Calculated properties

MS0 predicts that BaSr2Sc3Sn3H3 (space group R32) has a N(E) within ~0.4 eV of EF of 0.384 states/eV per atom.
HSE06 hybrid DFT predicts that Al₂In₄AsPSb₄ (space group C2) has a formation energy per atom of -0.27 eV/atom.